Relaxed structures from a DFT study of Si on P's site at the P core of the 90° Shockley partial in InP (F-43m)

They can include metastable forms and reference structures, such as a clean host or a free molecule. Learned potentials proposed many of the starting structures, and made any amorphous part.

The defect in the dipole's cell (In288P287Si, charge -1), relaxed in r2SCAN:
576
Lattice="20.4103 -20.5032 0.021 22.9027 20.5032 -0.0398 0 0 16.707" pbc="T T T"
P 11.417 -10.663 0.023
P 21.137 -7.262 0.002
P 28.297 -7.272 0
In 8.95 -6.364 0.017
In 23.546 -6.4 -0.001
In 30.698 -6.438 0.024
P 37.69 -3.952 0.012
P 30.773 -3.877 0.009
P 8.851 -3.809 0.015
P 23.693 -3.839 -0.006
In 3.958 -2.978 0.008
In 18.93 -2.986 -0.004
In 1.098 0.423 0.006
In 8.183 0.405 0.035
P 22.075 2.989 -0.011
In 17.378 3.9 -0.006
In 24.492 3.865 -0.014
P 17.443 6.442 0.004
P 24.601 6.421 -0.006
P 31.886 6.361 0.038
In 19.834 7.281 -0.005
In 27.023 7.266 0
In 34.31 7.255 -0.004
P 12.647 9.785 -0.015
P 19.842 9.829 0.003
P 27.054 9.828 -0.005
In 15.041 10.625 0.03
In 22.235 10.697 -0.009
In 29.473 10.686 0.008
P 29.44 13.249 -0.014
P 22.179 13.253 -0.013
In 17.394 14.022 -0.009
In 24.582 14.107 -0.02
P 24.45 16.662 -0.036
In 19.62 17.501 -0.033
P 3.528 -0.441 0.068
In 31.882 3.778 0.112
P 15.006 13.168 0.086
In 14.545 0.593 0.195
In 33.172 -3.083 0.297
P 33.857 -0.623 0.855
In 12.056 0.594 1.462
Si 35.978 -0.618 1.754
P 12.754 -3.717 1.928
In 12.672 -6.295 2.03
P 30.008 -0.498 2.013
In 25.391 0.445 1.989
P 11.425 3.037 2.012
In 6.752 3.892 2.031
In 13.787 3.94 2.046
In 9.062 7.275 2.029
P 22.83 20.058 2.049
P 17.614 -17.513 2.093
In 20.021 -16.656 2.096
P 19.91 -14.097 2.093
P 27.079 -14.064 2.066
In 15.029 -13.265 2.099
In 22.315 -13.245 2.091
P 15.036 -10.683 2.094
P 22.284 -10.687 2.088
P 29.443 -10.688 2.076
In 31.854 -9.909 2.087
In 10.216 -9.76 2.116
In 17.463 -9.823 2.095
In 24.683 -9.825 2.088
P 31.837 -7.376 2.09
P 17.517 -7.255 2.099
P 24.718 -7.269 2.086
P 10.231 -7.173 2.103
In 19.944 -6.404 2.092
In 27.118 -6.426 2.084
P 27.219 -3.868 2.076
P 5.22 -3.815 2.107
P 20.099 -3.843 2.096
In 36.524 -3.091 2.12
In 22.524 -2.968 2.079
In 29.616 -3.042 2.091
In 7.643 -2.913 2.141
In 15.28 -2.927 2.058
P 15.908 -0.441 2.116
P 22.948 -0.428 2.057
In 4.779 0.429 2.131
In 18.28 0.425 2.106
In 40.819 0.429 2.051
P 4.389 2.975 2.071
P 18.509 2.981 2.082
P 25.713 2.992 2.061
In 35.574 3.714 2.085
In 28.171 3.822 2.071
In 20.902 3.853 2.082
P 35.508 6.32 2.07
P 21.007 6.409 2.085
P 28.246 6.392 2.081
P 13.841 6.473 2.081
In 30.682 7.238 2.132
In 16.246 7.262 2.092
In 23.406 7.282 2.084
P 16.245 9.805 2.115
P 23.436 9.841 2.082
P 30.707 9.822 2.096
In 18.636 10.661 2.093
In 25.846 10.7 2.081
P 18.583 13.207 2.094
P 25.81 13.261 2.072
In 20.962 14.095 2.078
In 28.226 14.129 2.077
P 20.826 16.648 2.061
In 23.212 17.513 2.051
In 34.218 -6.546 2.22
P 33.045 2.88 2.247
P 7.235 -0.376 2.253
P 34.176 -4.026 2.398
In 32.326 0.409 2.609
P 12.32 -0.418 3.853
In 36.989 0.425 3.936
In 28.819 0.431 4.05
In 11.644 -2.883 4.087
P 26.435 -0.44 4.135
P 39.528 -0.426 4.073
P 14.924 2.972 4.119
P 7.875 3.104 4.141
In 39.282 3.838 4.136
In 10.265 3.937 4.111
P 10.255 6.478 4.119
P 24.433 16.65 4.142
In 19.616 17.545 4.135
P 21.224 -17.52 4.181
In 23.623 -16.663 4.183
P 16.278 -14.099 4.181
P 23.505 -14.108 4.179
In 25.899 -13.254 4.172
In 18.696 -13.246 4.179
P 11.421 -10.676 4.195
P 18.678 -10.684 4.178
P 25.853 -10.701 4.174
In 28.25 -9.874 4.169
In 13.834 -9.765 4.172
In 21.09 -9.832 4.176
P 21.14 -7.272 4.175
P 28.248 -7.333 4.174
P 13.861 -7.18 4.151
In 30.661 -6.593 4.183
In 16.311 -6.364 4.183
In 23.544 -6.404 4.172
In 9.03 -6.234 4.194
P 30.64 -4.071 4.162
P 37.7 -3.93 4.208
P 16.432 -3.8 4.19
P 23.685 -3.848 4.167
P 9.065 -3.628 4.199
In 3.933 -2.99 4.185
In 18.9 -2.965 4.178
In 26.09 -2.987 4.163
P 3.535 -0.447 4.175
P 19.364 -0.434 4.234
In 1.126 0.429 4.152
In 14.717 0.4 4.193
In 21.794 0.436 4.176
P 29.361 2.949 4.184
P 22.09 2.987 4.164
P 36.853 2.99 4.178
In 17.313 3.83 4.162
In 24.508 3.857 4.153
P 31.883 6.348 4.242
P 17.409 6.388 4.18
P 24.618 6.42 4.164
In 19.804 7.248 4.172
In 34.314 7.237 4.163
In 12.653 7.285 4.168
In 27.038 7.282 4.165
P 12.64 9.822 4.174
P 19.828 9.802 4.178
P 27.081 9.851 4.164
In 15.049 10.612 4.212
In 22.221 10.681 4.171
In 29.503 10.734 4.175
P 22.17 13.237 4.163
P 29.509 13.316 4.159
In 17.394 14.036 4.193
In 24.571 14.096 4.158
In 31.865 3.763 4.329
P 15.024 13.145 4.262
In 8.358 0.586 4.381
In 32.937 -3.133 4.461
P 32.258 -0.636 5.103
In 10.844 0.588 5.65
P 30.183 -0.634 5.943
In 40.807 0.426 6.133
In 29.59 -3.127 6.236
P 36.154 -0.484 6.161
In 25.355 0.461 6.25
P 11.432 3.036 6.175
In 20.892 3.839 6.248
In 13.822 3.855 6.222
In 28.134 3.857 6.243
P 13.835 6.411 6.239
In 9.066 7.275 6.22
P 25.801 13.243 6.243
In 20.966 14.099 6.249
In 28.215 14.106 6.24
P 20.827 16.656 6.223
In 23.214 17.524 6.228
P 22.846 20.073 6.198
P 17.601 -17.518 6.265
In 20.014 -16.664 6.268
P 19.901 -14.104 6.27
P 27.082 -14.067 6.274
In 22.309 -13.253 6.269
In 15.071 -13.221 6.268
P 15.052 -10.652 6.257
P 22.277 -10.693 6.268
P 29.45 -10.681 6.26
In 31.855 -9.876 6.287
In 10.218 -9.763 6.281
In 17.479 -9.814 6.264
In 24.676 -9.831 6.259
P 17.53 -7.253 6.257
P 24.707 -7.276 6.263
P 31.847 -7.336 6.296
P 10.231 -7.176 6.279
In 27.11 -6.45 6.264
In 19.953 -6.404 6.261
In 12.671 -6.297 6.264
P 27.194 -3.896 6.261
P 5.2 -3.844 6.263
P 20.105 -3.849 6.255
P 12.742 -3.713 6.269
In 22.528 -2.977 6.258
In 36.511 -3.035 6.266
In 7.611 -2.92 6.264
In 15.248 -2.911 6.3
P 6.99 -0.432 6.315
P 22.951 -0.439 6.263
In 4.62 0.423 6.297
In 18.122 0.431 6.307
P 4.381 2.982 6.258
P 18.486 2.976 6.255
P 25.692 3.005 6.254
In 6.754 3.886 6.257
In 35.642 3.856 6.283
P 21.002 6.399 6.258
P 28.235 6.417 6.262
P 35.553 6.418 6.262
In 16.23 7.243 6.27
In 23.404 7.268 6.25
In 30.669 7.265 6.304
P 16.242 9.79 6.297
P 23.433 9.828 6.255
P 30.702 9.841 6.27
In 18.636 10.643 6.269
In 25.844 10.684 6.252
P 18.594 13.189 6.272
In 34.24 -6.521 6.362
P 15.661 -0.375 6.416
P 33.225 2.933 6.43
P 34.191 -3.978 6.476
In 33.862 0.448 6.804
P 10.575 -0.435 8.027
In 29.137 0.434 8.183
In 37.364 0.405 8.191
In 25.893 -13.203 8.346
P 25.873 -10.653 8.349
In 28.278 -9.82 8.345
P 13.894 -7.227 8.328
P 16.485 -3.841 8.345
P 23.696 -3.838 8.348
In 26.104 -2.96 8.341
In 11.27 -2.902 8.259
P 19.364 -0.452 8.345
P 39.753 -0.45 8.285
P 26.645 -0.432 8.258
In 21.767 0.441 8.33
P 7.933 2.982 8.322
P 22.074 2.989 8.342
P 29.395 2.977 8.309
P 15.003 3.105 8.335
In 10.293 3.893 8.274
In 17.378 3.9 8.348
In 24.491 3.867 8.339
In 39.291 3.851 8.326
P 10.255 6.44 8.301
P 24.601 6.422 8.346
In 12.656 7.249 8.325
In 19.834 7.28 8.35
P 12.648 9.79 8.338
P 27.054 9.828 8.347
In 22.236 10.696 8.344
P 29.44 13.249 8.338
P 22.181 13.252 8.338
In 17.391 14.031 8.349
In 24.585 14.106 8.333
P 24.453 16.662 8.315
In 19.633 17.495 8.322
P 21.218 -17.521 8.358
In 23.613 -16.659 8.362
P 16.279 -14.09 8.362
P 23.51 -14.099 8.357
In 18.699 -13.239 8.36
P 11.415 -10.659 8.378
P 18.674 -10.676 8.358
In 13.843 -9.797 8.353
In 21.089 -9.824 8.356
P 21.137 -7.263 8.356
P 28.304 -7.266 8.354
In 8.95 -6.363 8.369
In 16.334 -6.394 8.35
In 23.547 -6.399 8.353
In 30.706 -6.432 8.374
P 30.784 -3.866 8.361
P 37.687 -3.927 8.353
P 8.851 -3.809 8.368
In 3.961 -2.978 8.36
In 18.929 -2.986 8.35
P 3.533 -0.44 8.421
In 1.105 0.426 8.355
In 8.185 0.406 8.387
P 36.877 2.942 8.354
P 17.443 6.442 8.358
P 31.884 6.36 8.391
In 27.022 7.267 8.352
In 34.306 7.26 8.351
P 19.844 9.829 8.36
In 15.042 10.629 8.383
In 29.474 10.686 8.36
P 15.005 13.176 8.438
In 14.545 0.593 8.549
In 31.875 3.777 8.46
In 33.191 -3.086 8.635
P 33.931 -0.615 9.252
In 12.055 0.595 9.815
P 35.998 -0.629 10.105
P 12.753 -3.716 10.281
In 25.391 0.446 10.341
P 17.624 -17.506 10.445
In 20.033 -16.65 10.449
P 19.912 -14.094 10.446
P 27.083 -14.06 10.419
In 22.318 -13.242 10.444
P 15.035 -10.684 10.447
P 22.286 -10.684 10.441
P 29.449 -10.681 10.429
In 31.86 -9.9 10.441
In 17.463 -9.824 10.448
In 24.685 -9.822 10.441
P 31.845 -7.362 10.445
P 24.721 -7.267 10.439
In 19.944 -6.405 10.445
In 27.122 -6.422 10.437
In 12.672 -6.294 10.383
P 27.228 -3.864 10.428
P 20.099 -3.844 10.449
In 22.524 -2.968 10.432
In 29.627 -3.039 10.446
In 15.28 -2.927 10.412
P 30.048 -0.497 10.354
P 22.949 -0.428 10.41
In 40.848 0.445 10.397
P 4.392 2.977 10.424
P 11.426 3.039 10.365
P 18.509 2.981 10.436
P 25.712 2.994 10.414
In 35.548 3.723 10.437
In 28.168 3.824 10.424
In 6.755 3.896 10.384
In 13.787 3.942 10.399
In 20.902 3.852 10.436
P 35.505 6.324 10.425
P 21.008 6.408 10.439
P 28.244 6.393 10.434
P 13.841 6.475 10.434
In 9.065 7.28 10.382
In 16.246 7.264 10.446
In 23.407 7.282 10.437
P 23.438 9.84 10.435
P 30.706 9.824 10.449
In 18.635 10.665 10.447
In 25.848 10.699 10.435
P 18.583 13.216 10.449
P 25.812 13.26 10.425
In 20.968 14.089 10.43
In 28.228 14.129 10.43
P 20.833 16.643 10.414
In 23.22 17.511 10.404
P 22.844 20.058 10.402
In 15.029 -13.266 10.452
In 10.213 -9.755 10.47
P 17.517 -7.256 10.452
P 10.23 -7.17 10.456
P 5.223 -3.815 10.459
In 36.516 -3.14 10.462
In 7.645 -2.913 10.494
P 15.907 -0.441 10.47
In 4.786 0.431 10.483
In 18.279 0.425 10.46
In 30.679 7.241 10.483
P 16.245 9.809 10.468
In 34.228 -6.539 10.575
P 7.24 -0.375 10.605
P 33.035 2.885 10.602
P 34.165 -4.003 10.759
In 32.355 0.412 10.999
P 12.319 -0.418 12.207
In 11.643 -2.882 12.441
P 39.562 -0.435 12.411
In 28.832 0.428 12.388
In 37.071 0.423 12.354
P 21.229 -17.518 12.535
In 23.627 -16.661 12.537
P 16.274 -14.103 12.534
P 23.507 -14.106 12.533
In 25.901 -13.252 12.526
In 18.695 -13.249 12.533
P 11.419 -10.671 12.548
P 18.676 -10.687 12.531
P 25.854 -10.699 12.527
In 28.251 -9.873 12.522
In 13.834 -9.765 12.526
In 21.09 -9.832 12.53
P 21.14 -7.273 12.528
P 28.249 -7.331 12.527
P 13.861 -7.18 12.505
In 30.663 -6.593 12.541
In 16.311 -6.364 12.536
In 23.544 -6.404 12.524
In 9.029 -6.232 12.548
P 30.644 -4.07 12.518
P 16.432 -3.8 12.543
P 23.686 -3.847 12.519
In 3.937 -2.99 12.538
In 18.899 -2.965 12.531
In 26.092 -2.986 12.513
P 3.545 -0.447 12.526
P 26.445 -0.439 12.481
In 1.142 0.433 12.503
In 14.716 0.4 12.546
In 21.794 0.436 12.528
P 29.36 2.948 12.535
P 14.924 2.972 12.472
P 22.091 2.987 12.518
P 36.848 2.973 12.505
P 7.875 3.105 12.495
In 17.312 3.83 12.515
In 39.286 3.837 12.486
In 10.266 3.938 12.465
In 24.508 3.858 12.507
P 17.409 6.388 12.532
P 24.618 6.42 12.518
P 10.257 6.48 12.472
In 19.805 7.247 12.524
In 34.309 7.244 12.517
In 12.654 7.288 12.522
In 27.038 7.281 12.52
P 12.641 9.827 12.527
P 19.83 9.801 12.527
P 27.081 9.851 12.519
In 22.223 10.679 12.524
In 29.503 10.735 12.529
P 22.174 13.234 12.517
P 29.509 13.316 12.513
In 17.393 14.049 12.545
In 24.575 14.094 12.511
P 24.437 16.648 12.496
In 19.631 17.528 12.491
P 37.696 -3.901 12.57
P 9.065 -3.627 12.553
P 19.364 -0.434 12.587
P 31.879 6.355 12.594
In 15.051 10.617 12.565
P 15.025 13.154 12.62
In 8.358 0.587 12.736
In 31.858 3.773 12.687
In 32.933 -3.125 12.843
P 32.25 -0.634 13.466
In 10.843 0.588 14.005
P 30.174 -0.636 14.297
P 36.126 -0.492 14.491
In 40.827 0.434 14.497
P 11.432 3.036 14.529
P 22.86 20.073 14.54
P 17.602 -17.515 14.615
In 20.016 -16.662 14.621
P 19.902 -14.102 14.624
P 27.081 -14.067 14.628
In 22.309 -13.252 14.622
In 15.071 -13.222 14.625
P 15.053 -10.653 14.61
P 22.276 -10.692 14.621
P 29.449 -10.682 14.613
In 31.854 -9.877 14.642
In 10.218 -9.762 14.636
In 17.479 -9.814 14.618
In 24.675 -9.831 14.613
P 17.53 -7.254 14.61
P 24.705 -7.277 14.616
P 10.231 -7.175 14.633
In 27.108 -6.452 14.618
In 19.954 -6.404 14.614
In 12.671 -6.297 14.617
P 27.189 -3.898 14.613
P 5.2 -3.844 14.618
P 20.106 -3.849 14.608
P 12.742 -3.713 14.623
In 29.586 -3.131 14.593
In 22.529 -2.977 14.61
In 7.61 -2.92 14.619
P 22.953 -0.439 14.614
In 25.359 0.46 14.597
P 4.38 2.982 14.613
P 18.486 2.976 14.608
P 25.693 3.005 14.606
In 20.892 3.839 14.602
In 6.754 3.885 14.611
In 13.822 3.856 14.575
In 28.135 3.855 14.598
In 35.641 3.854 14.635
P 13.835 6.411 14.591
P 21.002 6.399 14.611
P 28.235 6.416 14.616
P 35.553 6.416 14.605
In 16.23 7.243 14.623
In 9.066 7.274 14.574
In 23.404 7.268 14.605
P 16.242 9.79 14.649
P 23.433 9.828 14.61
P 30.702 9.842 14.624
In 18.636 10.642 14.616
In 25.844 10.684 14.606
P 18.595 13.188 14.615
P 25.801 13.243 14.598
In 20.968 14.097 14.602
In 28.215 14.106 14.595
P 20.831 16.653 14.581
In 23.218 17.523 14.581
P 31.845 -7.339 14.653
In 34.237 -6.521 14.725
In 36.508 -3.036 14.655
In 15.248 -2.911 14.654
P 6.99 -0.433 14.669
In 4.62 0.423 14.653
In 18.122 0.431 14.661
In 30.668 7.267 14.661
P 34.187 -3.982 14.845
P 15.661 -0.375 14.77
P 33.221 2.94 14.778
In 33.833 0.454 15.174
P 10.573 -0.435 16.382
In 29.129 0.434 16.539
In 11.269 -2.902 16.614
P 26.639 -0.433 16.61
P 39.76 -0.447 16.614
In 37.35 0.386 16.568
In 10.292 3.891 16.628
P 21.213 -17.523 16.713
In 23.609 -16.662 16.716
P 16.283 -14.086 16.716
P 23.508 -14.101 16.711
In 18.7 -13.236 16.716
In 25.891 -13.206 16.7
P 18.676 -10.674 16.712
P 25.87 -10.656 16.703
In 13.843 -9.797 16.706
In 21.09 -9.823 16.71
In 28.274 -9.825 16.699
P 13.894 -7.227 16.681
In 16.335 -6.394 16.703
P 16.485 -3.841 16.698
In 26.101 -2.961 16.695
P 19.366 -0.452 16.698
In 21.769 0.441 16.682
P 7.932 2.98 16.677
P 29.399 2.976 16.663
P 36.883 2.95 16.684
P 15.003 3.105 16.688
In 39.287 3.853 16.679
P 10.253 6.438 16.654
In 12.655 7.245 16.678
